Computed values

CaMg2Se3 in No. 71 | r²SCAN | shear modulus 39.2 GPa | Young's modulus 96.6 GPa | Poisson ratio 0.23 | density 4.02 g/cm³ | hydrostatic bulk modulus 59.9 GPa | universal anisotropy index 0.03
La4CoRu3Si4 in No. 115 | r²SCAN | shear modulus 42.0 GPa | Young's modulus 104 GPa | Poisson ratio 0.24 | density 6.73 g/cm³ | hydrostatic bulk modulus 53.5 GPa | universal anisotropy index 2.4